First-principles data

According to r2SCAN+rVV10, K<sub>2</sub>Cu<sub>2</sub>PaSe<sub>4</sub> (space group C2/m) has a calculated least direct gap of 0.60 eV and a calculated band gap with spin-orbit coupling of 0.43 eV. At the HSE06 hybrid DFT level, Tl<sub>2</sub>FePu<sub>3</sub>O<sub>12</sub> (space group C2/m) shows a calculated least direct gap of 2.12 eV. According to HSE06 hybrid DFT, K2NaIBr6 (space group P-1) has a calculated least direct gap of 2.47 eV, a calculated band gap with spin-orbit coupling of 2.25 eV and a calculated least direct gap with spin-orbit coupling of 2.34 eV. At the HSE06 hybrid DFT level, Tl<sub>3</sub>CeU<sub>2</sub>Te<sub>6</sub> (space group C2/m) shows a calculated least direct gap of 1.38 eV. According to HSE06 hybrid DFT, C<sub>24</sub>H<sub>22</sub>Cl<sub>6</sub>N<sub>6</sub>O<sub>4</sub>Zn (space group C2) has a calculated least direct gap of 5.22 eV and a calculated band gap with spin-orbit coupling of 5.21 eV. At the r2SCAN+U level, Rb<sub>2</sub>CaVF<sub>6</sub> (space group Fm-3m) shows a calculated least direct gap of 2.73 eV. At the HSE06 hybrid DFT level, YZnPO (space group R-3m) shows a calculated least direct gap of 2.10 eV and a calculated band gap with spin-orbit coupling of 2.03 eV. According to HSE06 hybrid DFT, CrTaMoO<sub>6</sub> (space group C2/c) has a calculated least direct gap of 1.23 eV. According to HSE06 hybrid DFT, Ba<sub>5</sub>SiSb<sub>2</sub> (space group Pnma) has a calculated least direct gap of 0.95 eV, a calculated band gap with spin-orbit coupling of 0.92 eV and a calculated least direct gap with spin-orbit coupling of 0.95 eV. According to HSE06 hybrid DFT, PmAgCr<sub>2</sub>O<sub>8</sub> (space group I-4m2) (remark: 4f levels left out) has a calculated least direct gap of 2.63 eV. According to HSE06 hybrid DFT, YAuS<sub>2</sub> (space group R-3m) has a calculated least direct gap of 3.51 eV, a calculated band gap with spin-orbit coupling of 2.59 eV and a calculated least direct gap with spin-orbit coupling of 3.42 eV. According to GW (G0W0@r2SCAN), scheelite-type YVO<sub>4</sub> has a calculated least direct gap of 4.80 eV, a quasiparticle weight at valence top of 0.74, a quasiparticle weight at conduction bottom of 0.74, a calculated band gap with spin-orbit coupling of 4.80 eV and a calculated least direct gap with spin-orbit coupling of 4.80 eV. In the lab, YVO4 (I41/amd) shows an optical gap of 4.0 eV (absorption edge, approximate) and an optical gap of 4.0 eV (approximate absorption edge). At the r2SCAN+rVV10 level, C<sub>2</sub>H<sub>4</sub>N<sub>2</sub>O<sub>4</sub> (space group P-1) shows a calculated least direct gap of 4.22 eV. According to HSE06 hybrid DFT, CoAlO<sub>3</sub> (space group R-3) has a calculated least direct gap of 4.47 eV and a calculated band gap with spin-orbit coupling of 4.47 eV. According to HSE06 hybrid DFT, Y<sub>2</sub>(CN<sub>2</sub>)<sub>3</sub> (space group C2/m) has a calculated least direct gap of 3.78 eV and a calculated band gap with spin-orbit coupling of 3.57 eV. At the HSE06 hybrid DFT level, C<sub>4</sub>H<sub>4</sub>CuIN<sub>2</sub>S (space group P-1) shows a calculated least direct gap of 1.94 eV, a calculated band gap with spin-orbit coupling of 1.88 eV and a calculated least direct gap with spin-orbit coupling of 1.88 eV. According to r2SCAN+U+rVV10, BaMnO<sub>2</sub>I (space group Cmcm) has a calculated least direct gap of 2.95 eV and a calculated band gap with spin-orbit coupling of 2.59 eV. At the HSE06 hybrid DFT level, Rb<sub>7</sub>O<sub>2</sub>Cl<sub>3</sub> (space group I4/mmm) shows a calculated least direct gap of 1.71 eV and a calculated band gap with spin-orbit coupling of 1.71 eV. At the HSE06 hybrid DFT level, Tl<sub>2</sub>Ca(SeO<sub>3</sub>)<sub>2</sub> (space group C2/m) shows a calculated least direct gap of 3.68 eV, a calculated band gap with spin-orbit coupling of 3.19 eV and a calculated least direct gap with spin-orbit coupling of 3.54 eV. At the HSE06 hybrid DFT level, PbNp(PO<sub>4</sub>)<sub>2</sub> (space group R-3) shows a calculated least direct gap of 4.02 eV. According to HSE06 hybrid DFT, Rb<sub>2</sub>MnS<sub>3</sub> (space group Cmce) has a calculated least direct gap of 0.82 eV. According to r2SCAN meta-GGA, SrEu2(PO4)2 (space group R-3m) has a calculated least direct gap of 1.53 eV. At the r2SCAN+rVV10 level, C<sub>8</sub>H<sub>9</sub>NO<sub>2</sub>S (space group P-1) shows a calculated least direct gap of 3.40 eV. According to HSE06 hybrid DFT, Tl<sub>2</sub>PtI<sub>4</sub>Br<sub>2</sub> (space group C2/m) has a calculated least direct gap of 1.32 eV, a calculated band gap with spin-orbit coupling of 1.23 eV and a calculated least direct gap with spin-orbit coupling of 1.28 eV.